formula & space group & system & functional & remark & result \\
\hline
aqueous cleavage of the P-O bond of PO(OH)2-OSi(OH)3 (a cluster model of phosphosilicate glass) by F⁻ & - & 3 further explicit waters, etchant at 1 mol/L, an alternative to the lowest path found, dissociative path & LC-ωPBE-D3(BJ)/SMD//B3LYP-D4 & this method missed its lab check; rough, as a constrained structure stands in for a saddle & activation free energy at 25 °C (largest rise from the reactants or any earlier minimum) 161.9 kJ/mol \\
Ge on Sn's site in free-standing monolayer SnS (puckered) & - & - & DFT-HSE06 & such sites, shapes and spins missed their lab check & net magnetic moment from spin at q = +2 0.0 μ_B; d_NN(Ge–S), q = +2 2.21 Å; Q_B(Ge) at q = +2 1.47 e; net magnetic moment from spin at q = +1 1 μ_B; d_NN(Ge–S), q = +1 2.25 Å; Q_B(Ge) at q = +1 1.11 e \\
cubic CoAl (cobalt aluminide) & Pm-3m, cubic & tensile loading in the [111] direction, uniaxial stress state & DFT-r2SCAN & this method missed its lab check; run without spin, though a magnetic state lies lower at the highest stress & tensile σ_ideal (first true-stress peak) 33.5 GPa; normalised ideal strength σ_id/E 0.086 \\
gaseous ZrCpMe & - & name: (cyclopentadienyl)(methyl)zirconium & binary-encounter-Bethe (BEB) theory on Hartree-Fock orbitals with an ωB97M-V threshold & not checked against measurements; Hartree-Fock's electronic state may differ from DFT's & 50 eV total electron ionisation (EI) cross-section 19.1 Å²; 70 eV total electron ionisation (EI) cross-section 19.7 Å²; 100 eV total electron ionisation (EI) cross-section 18.8 Å²; 200 eV total electron ionisation (EI) cross-section 14.6 Å²; 500 eV total electron ionisation (EI) cross-section 8.44 Å²; 1000 eV total electron ionisation (EI) cross-section 5.09 Å² \\
TiO2 anatase & - & (112)-oriented film under +1% biaxial strain, space group C2/c, axes of the ideal anatase cell with a ≤ b & DFT-PBEsol & the same calculation in r2SCAN+rVV10 missed its lab check; r2SCAN+rVV10 missed a lab check of how strain shifts anatase's soft mode & soft-mode frequency along the a axis 219 cm-1; soft-mode frequency along the b axis 219 cm-1; c-axis soft-mode frequency 321 cm-1; proportion of the ionic dielectric response along a arising from the soft phonon 0.44; b-axis soft-mode contribution normalized to the b-axis ionic dielectric constant 0.44; c-axis soft-mode contribution normalized to the c-axis ionic dielectric constant 0.99 \\
amorphous HfO2 with 6.7 OH per nm² & - & reaction O-H* + SiMe2(nBu)(NMe2) → O-SiMe2(nBu)* + HNMe2 (SiMe2(nBu)(NMe2) = butyl(dimethylamino)dimethylsilane), 1.19 nm² cell, gas at 10 Pa & transition-state theory on r2SCAN+rVV10 & this method missed its lab check on sticking probabilities; crowded by its periodic images; one patch of a glass that a learned potential made & Arrhenius activation energy referenced to the adsorbed state at 250 °C 1.12 eV; log10(A / s⁻¹) for the reaction from the adsorbed state at 250 °C 11.9; log10 of the surface reaction rate constant relative to the adsorbed state, k in s⁻¹, T = 250 °C 1.1 \\
gaseous W(NH2)3⁻ & - & triplet, anion of: triamidotungsten & r2SCAN-D4//ωB97X-D3(BJ) & the singlet is spin-contaminated, so the true gap is probably about twice this & ΔE(triplet → singlet) excluding zero-point energy 0.41 eV \\
alpha-quartz silicon dioxide & - & H interstitial defect neighboring an O vacancy defect (H(i)–Vac(O)), minimum-energy configuration at every charge state & DFT-r2SCAN & not checked against measurements & charge-state +1 relaxation volume, Fermi level pinned to the valence band edge -5.0 Å^3; relaxation volume ΔV_rel of the +1 charge state, Fermi energy at the conduction band edge 9.9 Å^3; biaxial strain coefficient of the formation energy ((001) plane, tensile strain positive) in charge state +1, Fermi energy at the valence-band maximum 20 meV/%; lowest slope of formation energy vs. tensile strain among defect orientations, uniaxial stress along [100], charge +1, Fermi level at the valence band maximum -27 meV/%; formation energy change per unit tensile strain under [100] uniaxial stress, highest value over orientations, q = +1, E_F at the valence band maximum 44 meV/% \\
loss of one H from SiHOC(CH3)(CHC(CH3)(O))* to form SiOC(CH3)(CHC(CH3)(O))* and H* on molybdenum (321) & - & - & r2SCAN+rVV10//rev-vdW-DF2 & not checked against measurements & ΔE of reaction with adsorbates at infinite separation -0.59 eV \\
corundum-type gallia & - & C substitutional on Ga (C(Ga)), defect charge +1, C in a relaxed off-site position, scattering by free carriers excluded, 1e20 defects per cm³, mean over crystal directions & r2SCAN + T-matrix and Boltzmann transport & this method missed its lab check on dopants that give free carriers; the defect's scattering is probably a little low & phonon thermal conductivity at 300 K with mean free paths limited to 20 nm by boundary scattering 5.08 W m⁻¹ K⁻¹; phonon thermal conductivity at 300 K with mean free paths limited to 100 nm by boundary scattering 7.46 W m⁻¹ K⁻¹; phonon thermal conductivity at 300 K with mean free paths limited to 1000 nm by boundary scattering 10.8 W m⁻¹ K⁻¹ \\
organosilicate glass (SiCOH) with 25% of the bridging O atoms replaced by CH2 (Si32C16O48H32 supercell) & - & reaction Si-C + H2 → Si-H + H-C of one molecule with one Si-C bond, one representative site, d(Si–C) = 1.86 Å, attacked Si bound to 2 O + 2 C, leaving C to 2 H + 2 Si, ∠Si–C–X = 107°, 110°, 115° & r2SCAN+rVV10 & this method missed its lab check on reaction energies; the glass is a bond-switching model & reaction Gibbs energy at 25 °C and 1 bar partial pressure of each gas 1.44 eV; reaction Gibbs energy at 400 °C and 1 bar partial pressure of each gas 1.91 eV; reaction Gibbs energy at 900 °C and 1 bar partial pressure of each gas 2.55 eV \\
rock-salt lanthanum monoselenide & Fm-3m, cubic & - & PBEsol + Boltzmann transport with electron-phonon scattering & the same calculation in r2SCAN missed its lab check on Hall coefficients for a constant mean free path; without dispersion, so weakly bound layers or chains may lie too far apart & ordinary Hall coefficient for ω_cτ ≪ 1 at 295 K (R_H < 0 for electrons) -3.20 ×10⁻¹⁰ m³/C; Hall mobility limited by electron-phonon scattering at T = 295 K 18 cm2/V·s \\
bulk diffusion of Au in fcc Cu & - & - & DFT-r2SCAN & this method missed its lab check & Au_Cu–V_Cu pair migration barrier 0.81 eV \\
amorphous 5:1:6 indium-gallium-zinc oxide & - & Zn atom (bonded to 5 O; 3.82 Å from the defect) at an O vacancy holding two H (charge 0; as two H on metals; the missing O was bonded to 2 In and 1 Ga; nearest metals Ga at 1.8 Å, In at 2.1 Å, Zn at 3.0 Å, In at 3.2 Å and Zn at 3.4 Å) & DFT-r2SCAN & not checked against measurements; a learned potential made the glass; includes a lasting rearrangement of the glass; with the core hole its sign may differ & initial-state Zn 1s core-level shift (CLS) from the mean Zn binding energy in the defect-free film -0.07 eV; initial-state Zn 1s core-level shift (CLS) from the same atom's binding energy in the pristine structure 0.10 eV \\
Ta2NiSe5 & Cmcm & r2SCAN structure, axes a < b < c & LAK & without dispersion, so weakly bound layers or chains may lie too far apart & v_F (Fermi-surface average) 2.83 ×10⁵ m/s \\
K single atom + V_S(top) in free-standing 1T-PtS2 monolayer & - & transition state for permeation through the layer & r2SCAN+rVV10 & - & deformation energy of the sheet 4.80 eV \\